Computed values

[HSE] cubic cerium(IV) oxide, lithium incorporated on the cerium sublattice (Li_Ce): shortest Li–O separation, defect charge -3 = 2.43 angstrom, Δr(Li) from the lattice site, q = -3 = 0.05 angstrom
[r²SCAN] Dy2O3 (dysprosium(III) oxide) (space group Ia-3, no. 206), lithium incorporated on the dysprosium sublattice (Li_Dy), substitutional site 8a, coordination number 6 with O ligands, mean bond length at the site 2.28 Å (remark: this charge state isn't settled): shortest Li–O separation, defect charge +2 = 1.97 angstrom, Δr(Li) from the lattice site, q = +2 = 0.79 angstrom, shortest Li–O separation, defect charge +1 = 1.96 angstrom, Δr(Li) from the lattice site, q = +1 = 0.66 angstrom, shortest Li–O separation, defect charge -1 = 2.06 angstrom, Δr(Li) from the lattice site, q = -1 = 0.33 angstrom